Calculations on PbTiTeO6 (space group P-6c2, hexagonal) with MACE-MPA-0 (machine-learned potential) yield a lowest optical phonon at the zone centre (negative if imaginary) of 50.35 cm⁻¹.
Calculations on Cu2MgI4 (space group Cmmm) with DFT-PBEsol yield a lowest optical phonon at the zone centre (negative if imaginary) of -53.71 cm⁻¹.